Calculated properties

crystal & symmetry & system & method & remark & net reaction energy per atom removed [eV] \\
\hline
amorphous Al2O3 with 7.2 F/nm² & - & reaction Al* + 3 F* + 3 SiI4(g) → Al vacancy + AlI3(g) + 3 SiFI3(g) at a top Al atom (originally bonded to 2 O and 2 F), 1.11 nm² cell & rev-vdW-DF2//r2SCAN+rVV10 & r2SCAN+rVV10 missed its lab check on which materials etch; one patch of a glass that a learned potential made; the surface is metastable, as it has a lower form & 2.27 \\
α-AlF3(01-12) at its fivefold-coordinated site & - & reaction Al* + 3 F* + 3 HCl(g) → Al vacancy + AlCl3(g) + 3 HF(g) at a top Al atom (originally bonded to 5 F), 1.92 nm² cell & ωB97M-V//r2SCAN+rVV10 & r2SCAN+rVV10 missed its lab check on which materials etch & 6.12 \\
bulk ZrF4 & C2/c & etch reaction ZrF4(s) + HBr(g) → ZrF3Br(g) + HF(g) & RPBE//r2SCAN+rVV10 & only r2SCAN+rVV10 has a lab check's verdict & 0.61 \\
HfF4(100) & - & reaction Hf* + 4 F* + 3 CH4(g) → Hf vacancy + HfF(CH3)3(g) + 3 HF(g) at a top Hf atom (originally bonded to 6 F), 1.52 nm² cell & RPBE//r2SCAN+rVV10 & r2SCAN+rVV10 missed its lab check on which materials etch & 7.82 \\
LaF3 bulk & P-3c1 & etch reaction LaF3(s) + 2 HNMe2(g) → LaF(NMe2)2(g) + 2 HF(g) & ωB97M-V//r2SCAN+rVV10 & only r2SCAN+rVV10 has a lab check's verdict & 7.82 \\
fluorinated monoclinic HfO2(-111), with 18.3 F per nm² & - & reaction Hf* + 4 F* + NH3(g) → Hf vacancy + HfF4(NH3)(g) at a top Hf atom (originally bonded to already come out onto the surface, 6.3 Å from its site, and has 6 F), in a rebuilt form of the surface, 1.31 nm² cell & RPBE//r2SCAN+rVV10 & not checked against measurements; the surface has many rebuilt forms, and lower ones may exist; the surface is metastable, as it has a lower form & 0.31 \\
amorphous form of HfF4 & - & reaction Hf* + 4 F* + 2 HNMe2(g) → Hf vacancy + HfF2(NMe2)2(g) + 2 HF(g) at a top Hf atom (originally bonded to 6 F), 1.39 nm² cell & ωB97M-V//r2SCAN+rVV10 & r2SCAN+rVV10 missed its lab check on which materials etch; one site of one small amorphous model & 5.30 \\